DFT results

We ran DFT (PBE) on S substituting for N in Ca2InN (space group P21/m) (1 in 8) and found that its mean density of states in a window of roughly ±0.4 eV centred on EF is 0.257 states/eV per atom.
We ran DFT (PBEsol) on Sc substituting for Ca in hexagonal Mg₂Ca (space group P6₃/mmc, no. 194) (1 of 12 replaced) and found that its mean density of states in a window of roughly ±0.4 eV centred on EF is 0.713 states/eV per atom.
We ran DFT (PBE) on a neutral C interstitial defect in orthorhombic Ni₃CoSi₈ (space group Pmmm, no. 47) (24-atom simulation cell) and found that its mean density of states in a window of roughly ±0.4 eV centred on EF is 0.229 states/eV per atom.
When Cl substituting for Se (site 3 of 4) in trigonal PtSSe (space group P3m1, no. 156) (1 of 12 replaced) is calculated with rev-vdW-DF2 (remark: doubtful: the average over energy may be far from the value at the Fermi level itself, and can even change the other way), the mean density of states in a window of roughly ±0.4 eV centred on EF is 0.231 states/eV per atom.
We ran DFT (PBEsol) on orthorhombic GaCuCoAs (space group Pmn2₁, no. 31) and found that its mean density of states in a window of roughly ±0.4 eV centred on EF is 0.451 states/eV per atom.
When Al substituting for Ge (next to 2 Ge, 2 Ni and 4 Pd) in monoclinic NiPdGeSi (space group Pm, no. 6) (1 of 8 replaced) is calculated with DFT (PBEsol), the mean density of states in a window of roughly ±0.4 eV centred on EF is 0.283 states/eV per atom.
We ran DFT (PBE) on Pd substituting for Ni (6-fold site) in AuBe5-type Ni₅Zr (5% Pd-doped) (remark: doubtful) and found that its mean density of states in a window of roughly ±0.4 eV centred on EF is 1.124 states/eV per atom, its spin polarisation near the Fermi level is -20.08 % and its total magnetic moment per cell is 2.382 μ_B.
When a neutral Mg interstitial in MgRuSn4 (space group I4/mcm) (24-atom cell) is calculated with DFT (r2SCAN) (remark: doubtful), the mean density of states in a window of roughly ±0.4 eV centred on EF is 0.340 states/eV per atom.
When Au substituting for Ag in cubic In₂AgNa₃ (space group Fd-3m, no. 227) (1 of 4 replaced) is calculated with rev-vdW-DF2, the mean density of states in a window of roughly ±0.4 eV centred on EF is 0.343 states/eV per atom.
We ran DFT (LDA) on trigonal PbGeSi₄ (space group P3m1, no. 156) and found that its mean density of states in a window of roughly ±0.4 eV centred on EF is 0.130 states/eV per atom.
When a neutral vacant Si site (next to 5 Si, 2 Ti and 3 V) in monoclinic VTiSi₄ (space group P2/c, no. 13) (24-atom simulation cell) is calculated with DFT (LDA), the mean density of states in a window of roughly ±0.4 eV centred on EF is 0.439 states/eV per atom.
When N substituting for O in cubic Pd₃SrO₄ (space group Pm-3n, no. 223) (1 of 16 replaced) is calculated with DFT (r2SCAN), the mean density of states in a window of roughly ±0.4 eV centred on EF is 0.284 states/eV per atom.
When monoclinic Pt₃SnS₂Se₆ (space group P2/m, no. 10) is calculated with rev-vdW-DF2, the mean density of states in a window of roughly ±0.4 eV centred on EF is 0.143 states/eV per atom.
When F substituting for O (site 1 of 2) in tetragonal RuTiPb₂O₆ (space group I4/m, no. 87) (8.33% F-doped) is calculated with DFT (PBEsol), the mean density of states in a window of roughly ±0.4 eV centred on EF is 0.343 states/eV per atom, the spin polarisation near the Fermi level is -43.22 % and the total magnetic moment per cell is 2.949 μ_B.
We ran DFT (PBE) on Hf substituting for Nb in TaNb2CN2 (space group Immm) (10% Hf) and found that its mean density of states in a window of roughly ±0.4 eV centred on EF is 0.398 states/eV per atom.
When a neutral Si-on-Ni antisite defect in trigonal Ni₂CoSi₆ (space group P-3m1, no. 164) (36-atom simulation cell) is calculated with DFT (LDA), the mean density of states in a window of roughly ±0.4 eV centred on EF is 0.279 states/eV per atom.
When IrNiSi2 (space group Pmn21) is calculated with DFT (PBE), the mean density of states in a window of roughly ±0.4 eV centred on EF is 0.214 states/eV per atom.
We ran optB86b-vdW on cubic LuB₆ (space group Pm-3m, no. 221) and found that its mean density of states in a window of roughly ±0.4 eV centred on EF is 0.119 states/eV per atom.
We ran DFT (LDA) on Sn substituting for Mo (site 2 of 2) in hexagonal MoN (space group P6₃/mmc, no. 194) (25% Sn-doped) and found that its mean density of states in a window of roughly ±0.4 eV centred on EF is 0.307 states/eV per atom.
When Te substituting for P (site 1 of 3) in tetragonal Cu₆Ca₂P₅ (space group I4/mmm, no. 139) (20% Te-doped) is calculated with AM05, the mean density of states in a window of roughly ±0.4 eV centred on EF is 0.293 states/eV per atom.
We ran TPSS on Hf substituting for Mn in cubic CuFeMn₆ (space group Pm-3, no. 200) (16.7% Hf-doped) and found that its mean density of states in a window of roughly ±0.4 eV centred on EF is 1.173 states/eV per atom, its spin polarisation near the Fermi level is 0.88 %, its total magnetic moment per cell is 4.328 μ_B and its largest single-site spin moment (m_max) is 1.314 μ_B.
We ran r2SCAN+D3(BJ) on a neutral vacant Ga site (site 6 of 6) in trigonal Ga₆N₅As (space group P3m1, no. 156) (36-atom simulation cell) and found that its mean density of states in a window of roughly ±0.4 eV centred on EF is 0.068 states/eV per atom.
When a neutral Ti interstitial in monoclinic PtTi₃Si₄ (space group Pm, no. 6) (32-atom simulation cell) is calculated with DFT (PBEsol), the mean density of states in a window of roughly ±0.4 eV centred on EF is 0.543 states/eV per atom.
We ran DFT (PBE) on a sheet of Zr3TiTe4P2 and found that its mean density of states in a window of roughly ±0.4 eV centred on EF is 0.410 states/eV per atom.